[HSE06 ΔSCF on r2SCAN geometries] melt-quenched amorphous InGaZnO₄ (quench rate 3 K/ps), O atom (neighbours Ga at 1.93 Å (which has 5 O), Zn at 2.00 Å (4 O), Ga at 2.00 Å (5 O), In at 2.32 Å (6 O); 2.28 Å from the defect) at an O vacancy holding one H (charge -1; as H on metal; the missing O was bonded to 1 In, 1 Ga and 2 Zn; nearest metals Zn at 1.6 Å, Zn at 1.9 Å, Ga at 2.2 Å, In at 2.6 Å and Ga at 3.0 Å) (remark: not checked against measurements; a learned potential made the glass; metals trap two of the electrons, and in HSE06 such forms are almost never as stable as charge +1; without the cell's charged background, about 0.2 eV higher per unit of positive charge): core-electron binding energy shift ΔCEBE of O 1s from the O mean in the defect-free film = 0.23 eV